crystal	symmetry	case	method	remark	result
AlN (aluminum nitride)	-	yttrium-for-aluminum substitution complexed with a zinc-for-aluminum substitution (YAl–ZnAl), charge +1, spin 1, about C1 symmetry, nucleus: Al with 4 N at 1.87 to 1.91 Å, 4.61 Å from the atom with the most spin	r²SCAN on HSE06 geometries	-	²⁷Al quadrupolar coupling constant 4.51 MHz; net unpaired spin inside the atomic Voronoi polyhedron -0.003 electrons
gas-phase dissociative ionization e⁻ + BMe3(SMe2) → BMe2(SMe2)⁺ + CH3 + 2 e⁻	-	-	B2GP-PLYP-D3(BJ)//ωB97X-D3(BJ)	not checked against measurements	0 K thermochemical threshold energy 8.55 eV
gas-phase reaction CpRu(CO)₂Et + CH3SH → Ru(C2H5)(CH3S)(CO)2 + cyclopentadiene	-	-	transition-state theory with Eckart tunneling on PBE0-D3(BJ)//ωB97X-D3(BJ)	the same calculation in ωB97M-V missed its lab check on rates; part of the path wasn't followed, so the barrier may be higher	log10 of the high-pressure-limit rate constant (cm³ molecule⁻¹ s⁻¹) at 100 °C -28.5; log10 of the high-pressure-limit rate constant (cm³ molecule⁻¹ s⁻¹) at 200 °C -25.7; log10 of the high-pressure-limit rate constant (cm³ molecule⁻¹ s⁻¹) at 300 °C -23.8; log10 of the high-pressure-limit rate constant (cm³ molecule⁻¹ s⁻¹) at 400 °C -22.5
TaN	Fm-3m	free-standing 0.22 nm thick (100) film, 1 atomic layer, 300 K, current along [011]	r2SCAN meta-GGA	not checked against measurements; magnetic here, unlike the bulk, perhaps spuriously	ballistic conductance per unit width for a Fermi level shift of -0.2 eV 3.85 G₀/nm; ballistic conductance per unit width for a Fermi level shift of -0.1 eV 4.25 G₀/nm; ballistic conductance per unit width for a Fermi level shift of +0.1 eV 4.89 G₀/nm; ballistic conductance per unit width for a Fermi level shift of +0.2 eV 5.18 G₀/nm
vitreous InGaZnO4	-	reaction Ga-O + CH3OH → Ga-OCH3 + H-O of one molecule with one Ga-O bond, min. found across such bonds	r²SCAN+rVV10	barely checked against measurements; a learned potential made the glass; probably about 0.2 eV too low, to judge by coupled cluster on molecules; the search is unsure in glasses with a metal; the molecule may have easier ways to react	energy of the activated complex relative to the free gas and the bare glass 0.56 eV
the reaction chd* → cyclo[CH2CHCHCHCHCH]* + H* on Ru(0001) precovered with 4.9 C2H5 per nm²	-	1.02 nm² cell, chd: 1,3-cyclohexadiene	rev-vdW-DF2	the layer has a lower arrangement that the search missed; the layer rearranges into a higher form than its reference, and a lower one may exist; the search may have missed a lower arrangement of the layer	dTS(C-H), breaking bond 1.37 angstrom; absolute value of the transition-state imaginary frequency, frozen slab 607 1/cm; q_Bader(ads) at the TS -0.42 e; zero-point energy correction to the forward activation energy -0.11 eV
reaction MoH2Cp2* → MoH2(cyclo[CCHCHCHCH])(Cp)* + H* on Mo(321) precovered with 6.6 CO per nm²	-	in-plane cell area 1.67 nm²	rev-vdW-DF2	the barrier may be too low, as DFT didn't follow the whole path; DFT didn't follow the whole path	dTS(C-H), breaking bond 1.57 angstrom; absolute value of the transition-state imaginary frequency, frozen slab 747 1/cm; q_Bader(ads) at the TS -0.95 e; zero-point energy correction to the forward activation energy -0.07 eV
CH2 on EtCp-precovered Ir(111) (1.9 EtCp/nm²)	-	in-plane cell area 1.61 nm²	rev-vdW-DF2	this method missed its lab check on clean surfaces; an adsorbed state may be short-lived; the clean surface's cell may differ in width	weakening of adsorption relative to the clean surface (positive if weaker) 0.10 eV
beta-Si3N4 (10-10) (clean surface)	-	O atom (bonded to 2 O) of intact adsorbed O3, θ = 0.76 nm⁻²	r²SCAN on r²SCAN+rVV10 geometries	a bond of the surface opens; less sure, as electrons probably drifted into a level that the hole pulls down	Q_Bader of O (final state, incl. core-hole charge) -0.01 e; screening electrons gained by the adsorbate with the core hole (Bader count, which overstates charge transfer) 0.46
aqueous cleavage of the Si-N bond of Si(OSi(OH)3)(OH)2-NHSiH3 (a cluster model of nitride with silica on it) by HF with HCl	-	3 additional explicit water molecules, 1 M preassociated etchant, associative pathway	ωB97M-V/SMD//B3LYP-D4	this method missed its lab check	relative Gibbs energy of the pre-reactive complex (25 °C, separated reactants as zero) -2.2 kJ/mol; free energy of TS1 (Si–F formation with H transfer) relative to the isolated reactants at 25 °C 11.1 kJ/mol; G(adduct intermediate) − G(separated reactants) at 25 °C -32.8 kJ/mol; Gibbs free energy change ΔG on going from the separated reactants to the second TS (Si–N scission) at 25 °C -11.9 kJ/mol; Gibbs free energy of the product complex relative to the separated reactants at 25 °C -76.3 kJ/mol
HfZrO4 (hafnium zirconium oxide)	#7	aluminum-for-zirconium substitution complexed with a tantalum-for-hafnium substitution (AlZr–TaHf), polar orthorhombic phase, Hf and Zr in alternate (001) planes, charge +1, spin 1/2, about C1 symmetry, nucleus: O with 1 Al at 1.96 Å, 1 Hf at 2.32 Å and 1 Zr at 2.48 Å, with the most spin	HSE06 hybrid DFT	a lower, rearranged state exists	¹⁷O A-tensor eigenvalue of smallest magnitude 72.5 MHz; ¹⁷O HFC principal value Aii (second largest in magnitude) 72.9 MHz; ¹⁷O principal hyperfine coupling constant (largest in magnitude) -297 MHz; core-polarization contribution to the ¹⁷O isotropic hyperfine coupling constant 106 MHz
amorphous In-Ga-Zn-O (In:Ga:Zn = 3:2:1)	-	In atom (bonded to 5 O; 3.71 Å from the defect) at an O vacancy (charge +2; the missing O was bonded to 1 In, 1 Ga and 1 Zn; nearest metals Ga at 2.2 Å, In at 2.5 Å, Zn at 2.6 Å, In at 3.1 Å and Ga at 3.5 Å)	r2SCAN meta-GGA	such values missed their lab check, which had only other elements; a learned potential made the glass	quadrupole coupling constant C_Q of ¹¹⁵In -233 MHz; quadrupolar asymmetry parameter ηQ 0.58
amorphous SiO2 surface carrying 4.1 × 10¹⁴ OH/cm²	-	band of the Si-O stretch of OH bonded to Si (mixed with the bend of OH bonded to Si; motion of the slab's own bonds; the higher in wavenumber of 2 such; one mode per cell) at the reacting site before the step O-H* + Si(nPr)(OMe)3 → O-Si(OMe)3* + C3H8, in-plane cell area of 1.5 nm²	rev-vdW-DF2	such values missed their lab check in r2SCAN+rVV10; one small patch, and a learned potential made the glass	harmonic vibrational wavenumber ν̃ 1039 1/cm
Si(100)-(2×1), with one H on each dimer atom	-	etch step (*Si)2(*SiH)SiBr + Br2(g) → (*Si)2SiBr2 + *SiHBr (Br2 breaking the Si-Si dimer bond), 1.18 nm² cell	HSE06-D3(BJ)//r²SCAN+rVV10	its k-points omit Γ, so the gap may be too wide	calculated thin-slab energy gap before the reaction step, taking surface states into account 2.10 eV; position of the slab's highest filled level prior to reaction, with the vacuum level set to zero -5.71 eV; slab LUMO energy vs. vacuum before the reaction step -3.61 eV; calculated thin-slab bandgap (transition state, surface states included) 1.54 eV
tetragonal SnO2 (P42/mnm) with 2.08% of the O atoms replaced by I (1.1×10²¹ cm⁻³)	-	neutral dopants in periodic images, cell of undoped host at r2SCAN, Cs, no SOC	LAK on r²SCAN geometries	not checked against measurements; another form is close in energy, and other methods may prefer it	dopant scattering strength for electrons 1.50 eV from the band edge at scattering vector 0.65 Å⁻¹, as rms matrix element times cell volume 110 eV Å³
HN(CH3)2 adsorbed on Al-terminated NiAl(100)	-	-	detailed balance with unit sticking on rev-vdW-DF2	this method missed its lab check on binding energies	log10 of the thermal desorption rate constant k_des in s⁻¹ at 200 °C 3.0; log10 of the thermal desorption rate constant k_des in s⁻¹ at 300 °C 5.4; log10 of the thermal desorption rate constant k_des in s⁻¹ at 400 °C 7.1